Formula; System; Functional; Remark; Core-level Hf 4f7/2 binding-energy shift (relative to Hf bonded to 4 O in gaseous Hf(OEt)4) [eV]
α-cristobalite SiO2(101) with 4.9 single silanols per nm²; "Hf atom (in C4H11HfO3; bonded to 3 O, and to 2 O of the surface) of the adsorbed product of the step O-Hf(OEt)3* + H2O → O-Hf(OH)(OEt)2* + EtOH (earlier: Hf(OEt)4 monomer binds at O-H and loses OEt as EtOH), coverage 0.61 per nm²"; HSE06 ΔSCF on r2SCAN+rVV10 geometries; "not checked against measurements; the product may have lower forms; less sure for a transition metal in a compound"; 0.92